| Crystal | Case | Theory | R(N-H) in the transition-state geometry, new bond [angstrom] | R(Si-H) in the transition-state geometry, bond broken [angstrom] | Lower bound on the magnitude of the imaginary frequency at the transition state [1/cm] |
|---|---|---|---|---|---|
| H-covered 3C-SiC(001)-2×1 | reaction NH2(g) + H* → NH3(g) (abstraction by a radical) at a surface Si atom, 1.52 nm² cell | r2SCAN+rVV10 | 1.71 | 1.54 | 277 |